Calculated properties

| formula | case | method | remark | result |
|---|---|---|---|---|
| amorphous SiO2 with 4.1×10¹⁴ OH/cm² | reaction O-H* + AlMe2(OiPr) → O-AlMe(OiPr)* + CH4 (first ligand exchange), surface cell area 1.45 nm² | HSE06-D3(BJ)//r2SCAN+rVV10 | not checked against measurements; one patch of a glass that a learned potential made; the reference surface relaxed to a lower form | reactant adsorption energy (negative if bound) -1.82 eV; energy change on going from the separated reactants to the separated products -3.07 eV; energy of the adsorbed products relative to the separated reactants, before desorption -2.31 eV |
| hydroxylated anatase TiO2(001) with 4.7 terminal OH/nm² | etch step HCl(g) → Cl (on 1 Ti) + H (on 1 O) (HCl splitting its H-Cl bond, starting over Ti and O), surface unit cell of 1.28 nm² | HSE06-D3(BJ)//r2SCAN+rVV10 | not checked against measurements | ΔE‡ relative to the adsorbed state 0.23 eV; transition-state energy vs. reactants at infinite separation -0.09 eV; barrier height for the reverse reaction 0.36 eV; overall barrier (largest rise from any state to a later one) 0.23 eV |